First-principles data

(0001)-oriented TiW3 surface [R-3m], 3.7 Å thick layer / EAM (force field) / surface energy γ 2.5 J/m^2